Simulation summary

Q: What does MACE-MPA-0 (machine-learned potential) give for LiInS$_{2}$ (R$\bar{3}$m, #166)?
A: The single-crystal elastic constant C44 is 26.41 GPa, the isotropic Poisson ratio (VRH) is 0.241, the longitudinal sound speed in the polycrystalline material is 4.931 km/s, the shear sound speed (polycrystalline) is 2.882 km/s and the θ$_{D}$ from the mean sound velocity is 356.5 K.

Q: What does PBEsol give for Ga$_{7}$P$_{3}$AsSb$_{3}$ (R3m, #160)?
A: The single-crystal elastic constant C44 is 33.82 GPa, the isotropic Poisson ratio (VRH) is 0.258, the estimated Vickers hardness (empirical correlation) is 5.564 GPa, the longitudinal sound speed in the polycrystalline material is 4.730 km/s, the shear sound speed (polycrystalline) is 2.700 km/s and the θ$_{D}$ from the mean sound velocity is 309.9 K.

Q: What does GFN1-xTB (tight binding) give for Pb5SnSe3Te3 (P3m1)?
A: The single-crystal elastic constant C44 is 110.6 GPa, the isotropic Poisson ratio (VRH) is 0.286, the longitudinal sound speed in the polycrystalline material is 4.249 km/s, the shear sound speed (polycrystalline) is 2.325 km/s and the θ$_{D}$ from the mean sound velocity is 256.5 K.

Q: What does PET-MAD-S 1.6+D3(BJ) (machine-learned potential) give for La$_{2}$SeF$_{2}$Cl$_{2}$ (R$\bar{3}$m, #166)?
A: The single-crystal elastic constant C44 is 19.07 GPa and the isotropic Poisson ratio (VRH) is 0.275.

Q: What does PET-OMAD-S (machine-learned potential) give for Sr2CuAg (P4/mmm)?
A: The single-crystal elastic constant C44 is 16.96 GPa, the isotropic Poisson ratio (VRH) is 0.275, the longitudinal sound speed in the polycrystalline material is 3.175 km/s, the shear sound speed (polycrystalline) is 1.770 km/s and the θ$_{D}$ from the mean sound velocity is 196.1 K.

Q: What does PET-MAD-S 1.6 (machine-learned potential) give for HfNb$_{2}$C$_{2}$ (R$\bar{3}$m, #166)?
A: The single-crystal elastic constant C44 is 34.50 GPa, the isotropic Poisson ratio (VRH) is 0.361, the longitudinal sound speed in the polycrystalline material is 5.396 km/s, the shear sound speed (polycrystalline) is 2.519 km/s and the θ$_{D}$ from the mean sound velocity is 355.9 K.

Task: estimate the SevenNet-0 (machine-learned potential) result for NiZnGa (P4$_{2}$/mmc, #131).
Answer: single-crystal elastic constant C44 31.27 GPa, isotropic Poisson ratio (VRH) 0.371, longitudinal sound speed in the polycrystalline material 4.654 km/s, shear sound speed (polycrystalline) 2.108 km/s and θ$_{D}$ from the mean sound velocity 285.7 K

Task: estimate the PET-OMat-S (machine-learned potential) result for Y2Cu2Te (P-6m2).
Answer: single-crystal elastic constant C44 23.81 GPa, isotropic Poisson ratio (VRH) 0.352, longitudinal sound speed in the polycrystalline material 4.001 km/s, shear sound speed (polycrystalline) 1.913 km/s and θ$_{D}$ from the mean sound velocity 224.1 K